Computed values

PBE+D3(BJ) predicts that 2H-WSe2 (space group P63/mmc) (+4.5% biaxial strain in the (0001) plane) has a (0001) out-of-plane strain of -1.626 %.

GGA-PBE gives rhombohedral MoCrC2 (space group R-3m, No. 166) ((0001) biaxial strain, ε = +1%) a (0001) out-of-plane strain of -0.961 %.

r2SCAN meta-GGA predicts that zeta′-SnAu5 ((0001) biaxial strain, ε = +1.5%) (remark: doubtful: the k-mesh, or the interpolation on it, may be too coarse) has a (0001) out-of-plane strain of -1.996 %.

GGA-PBE gives α-GaPO4 (space group P3121) (-1.2% biaxial strain in the (0001) plane) a (0001) out-of-plane strain of 0.604 %.

GGA-PBEsol predicts that InAlO3 (space group P63/mmc) (+1% biaxial strain in the (0001) plane) has a (0001) out-of-plane strain of -0.879 %.

GGA-PBE gives KBBF (Be2KBO3F2) ((0001) biaxial strain, ε = -1.5%) a (0001) out-of-plane strain of 1.621 %.

PBE+D3(BJ) predicts that trigonal WSSe (space group P-3m1, No. 164) ((0001) biaxial strain, ε = +2%) has a (0001) out-of-plane strain of -0.675 %.

GGA-PBE gives delafossite CuInO2 (space group R-3m) (-1% biaxial strain in the (0001) plane) (remark: doubtful) a (0001) out-of-plane strain of 0.617 %.

GGA-PBEsol predicts that rhombohedral Cu2Ag2Co (space group R3m, No. 160) ((0001) biaxial strain, ε = +1.5%) has a (0001) out-of-plane strain of -1.204 %.

GGA-PBEsol gives rhombohedral Co9MoTa2 (space group R3m, No. 160) ((0001) biaxial strain, ε = -0.8%) a (0001) out-of-plane strain of 0.497 %.

GGA-PBE predicts that trigonal AlGaCu2O4 (space group P-3m1, No. 164) ((0001) biaxial strain, ε = +3%) has a (0001) out-of-plane strain of -1.115 %.

GGA-PBEsol gives rhombohedral Sn2CuAuNi4 (space group R-3m, No. 166) ((0001) biaxial strain, ε = +1.5%) a (0001) out-of-plane strain of -1.125 %.

DFT-LDA gives trigonal ordered Hg0.5Zn0.5S (space group P3m1, No. 156) ((0001) biaxial strain, ε = +0.8%) a (0001) out-of-plane strain of -0.648 %.

GGA-PBE predicts that wurtzite SnC (space group P63mc, No. 186) ((0001) biaxial strain, ε = -0.75%) has a (0001) out-of-plane strain of 0.253 %.

r2SCAN meta-GGA gives hexagonal FeRbCl3 (space group P63/mmc, No. 194) ((0001) biaxial strain, ε = +2%) a (0001) out-of-plane strain of -0.726 %.

GGA-PBEsol gives WC-type NbN (space group P-6m2, No. 187) ((0001) biaxial strain, ε = +3%) a (0001) out-of-plane strain of -0.986 %.